Calculated properties

Compound	Case	Functional	Remark	Result
adlayer of NO on the Si termination of CoSi2(111)	lateral cell area: 1.12 nm²	r2SCAN+rVV10//rev-vdW-DF2	not checked against measurements; at best metastable in rev-vdW-DF2; a forced packing, past saturation	coverage-averaged adsorption energy at 12.6/nm², per adsorbate, negative when stable -1.14 eV
C2H4 adsorbed on Ir(211)	lateral cell area: 1.09 nm²	optB88-vdW//rev-vdW-DF2	a forced packing, past saturation	coverage-averaged adsorption energy at 7.3/nm², per adsorbate, negative when stable -0.94 eV; coverage-averaged adsorption energy at 8.2/nm², per adsorbate, negative when stable -0.45 eV
an adlayer of CH3 on Al/Co-terminated CoAl(110)	0.91 nm² cell	r2SCAN+rVV10//rev-vdW-DF2	not checked against measurements; the slab's lower magnetic state isn't used	coverage-averaged adsorption energy at 9.9/nm², per adsorbate, negative when stable -1.69 eV; coverage-averaged adsorption energy at 11.0/nm², per adsorbate, negative when stable -1.50 eV
C6H6/γ-TiAl(110) (Al-terminated)	lateral cell area: 1.83 nm²	rev-vdW-DF2	not checked against measurements; at best metastable in rev-vdW-DF2; a forced packing, past saturation; the program warned about an electronic state	coverage-averaged adsorption energy at 4.4/nm², per adsorbate, negative when stable 1.40 eV
NO adlayer on the Si-terminated MoSi2(112) surface (tetragonal phase)	lateral cell area: 1.24 nm²	optB88-vdW//rev-vdW-DF2	not checked against measurements; the surface itself rearranges; at best metastable in rev-vdW-DF2	coverage-averaged adsorption energy at 6.5/nm², per adsorbate, negative when stable -2.70 eV
NO adsorbed on Ru(0001)	lateral cell area: 1.02 nm²	RPBE//rev-vdW-DF2	-	coverage-averaged adsorption energy at 15.7/nm², per adsorbate, negative when stable -1.47 eV
NO/NiAl(110), Al/Ni-terminated surface	lateral cell area: 0.94 nm²	r2SCAN+rVV10//rev-vdW-DF2	not checked against measurements	coverage-averaged adsorption energy at 17.0/nm², per adsorbate, negative when stable -1.18 eV
an adlayer of NO on Si-terminated HfSi(210) (axes b < c < a)	1.07 nm² cell	RPBE//rev-vdW-DF2	not checked against measurements; at best metastable in rev-vdW-DF2; lies above a mixture of thinner and denser layers in rev-vdW-DF2	coverage-averaged adsorption energy at 6.5/nm², per adsorbate, negative when stable -1.84 eV